First-principles data

Q: What does HSE06 on r²SCAN geometries give for an excess Cu atom in non-crystalline Zn2SiO4 (charge -1, Fermi level at mid-gap, mean over cells' lowest sites) (remark: not checked against measurements; a learned potential made the glass)?
A: The E_sol (ref. free Cu atom) is 0.04 eV.

Task: estimate the r²SCAN on r²SCAN+rVV10 geometries result for one Kr atom in glassy Si4O5N2 (at one cell's lowest site, centred 3.17 Å from the nearest atom of the undisturbed glass, closest contact Kr to O 3.21 Å) (remark: not checked against measurements; a learned potential made the glass).
Answer: incorporation energy E_inc (free-gas reference, negative means bound) 0.01 eV